Computed values

formula  space group  method  result
CsRb2CeF6  P21/c, No. 14  r²SCAN+U  electrons per atom (filled shells, Ce 4f) 1.2; band centre from the valence band top (filled shells, Ce 4f) -0.48 eV; electrons per atom (filled shells, F 2p) 5.7; band centre from the valence band top (filled shells, F 2p) -5.25 eV
MnZrTe3  P21/m, No. 11  r²SCAN+rVV10  electrons per atom (filled shells, Mn 3d) 5.4; band centre from the valence band top (filled shells, Mn 3d) -3.52 eV; electrons per atom (filled shells, Zr 4d) 2.9; band centre from the valence band top (filled shells, Zr 4d) -2.56 eV; electrons per atom (filled shells, Te 5s) 1.8; band centre from the valence band top (filled shells, Te 5s) -11.37 eV
La4N2Te2Se  C2/m, No. 12  r²SCAN+rVV10  electrons per atom (filled shells, La 5d) 1.7; band centre from the valence band top (filled shells, La 5d) -2.33 eV; electrons per atom (filled shells, La 4f) 0.2; band centre from the valence band top (filled shells, La 4f) -1.25 eV; electrons per atom (filled shells, N 2p) 3.8; band centre from the valence band top (filled shells, N 2p) -1.45 eV
Mg2Pt3Cu2  Cmmm, No. 65  r2SCAN  electrons per atom (filled shells, Pt 5d) 9.3; band centre from the Fermi level (filled shells, Pt 5d) -3.15 eV; electrons per atom (filled shells, Cu 3d) 9.8; band centre from the Fermi level (filled shells, Cu 3d) -2.53 eV
Cs2TlP  Imm2, No. 44  r²SCAN+rVV10  electrons per atom (filled shells, Cs 5p) 5.9; band centre from the valence band top (filled shells, Cs 5p) -9.83 eV; electrons per atom (filled shells, Tl 6s) 1.6; band centre from the valence band top (filled shells, Tl 6s) -5.67 eV; electrons per atom (filled shells, Tl 6p) 1.8; electrons per atom (filled shells, P 3p) 4.2
Y2AuIn  P4/mmm  r2SCAN  electrons per atom (filled shells, Y 4d) 2.1; band centre from the Fermi level (filled shells, Y 4d) -2.37 eV; electrons per atom (filled shells, Au 5d) 9.6; band centre from the Fermi level (filled shells, Au 5d) -5.09 eV; electrons per atom (filled shells, In 5s) 1.2; band centre from the Fermi level (filled shells, In 5s) -5.76 eV
LiMnVF6  P42nm  r²SCAN+U  electrons per atom (filled shells, Mn 3d) 5.1; band centre from the valence band top (filled shells, Mn 3d) -1.99 eV; electrons per atom (filled shells, V 3d) 2.9; band centre from the valence band top (filled shells, V 3d) -2.31 eV; electrons per atom (filled shells, F 2p) 5.7; band centre from the valence band top (filled shells, F 2p) -4.80 eV
Sc4FeCo  P4/mmm, No. 123  r2SCAN  electrons per atom (filled shells, Sc 3d) 1.9; band centre from the Fermi level (filled shells, Sc 3d) -1.44 eV; electrons per atom (filled shells, Fe 3d) 6.9; band centre from the Fermi level (filled shells, Fe 3d) -1.81 eV; electrons per atom (filled shells, Co 3d) 7.9; band centre from the Fermi level (filled shells, Co 3d) -2.16 eV
Cs3MgCd2Cl9  P-3m1, No. 164  r²SCAN+rVV10  electrons per atom (filled shells, Cs 5p) 6.0; band centre from the valence band top (filled shells, Cs 5p) -5.65 eV; electrons per atom (filled shells, Cd 4d) 10; band centre from the valence band top (filled shells, Cd 4d) -6.57 eV; electrons per atom (filled shells, Cl 3p) 5.7; band centre from the valence band top (filled shells, Cl 3p) -1.10 eV
Ga3AlCl6  Cmc21  r²SCAN+rVV10  electrons per atom (filled shells, Ga 4s) 1.9; band centre from the valence band top (filled shells, Ga 4s) -2.52 eV; electrons per atom (filled shells, Ga 4p) 0.8; electrons per atom (filled shells, Al 3p) 1.5; electrons per atom (filled shells, Cl 3p) 5.4; band centre from the valence band top (filled shells, Cl 3p) -2.81 eV
Na3Fe(BO3)(PO4)  P21/m, No. 11  r²SCAN+U  electrons per atom (filled shells, O 2p) 5.1; band centre from the valence band top (filled shells, O 2p) -3.18 eV
Sc5Zr4  I4/mmm, No. 139  r2SCAN  electrons per atom (filled shells, Sc 3d) 1.8; band centre from the Fermi level (filled shells, Sc 3d) -1.02 eV; electrons per atom (filled shells, Zr 4d) 3.2; band centre from the Fermi level (filled shells, Zr 4d) -1.27 eV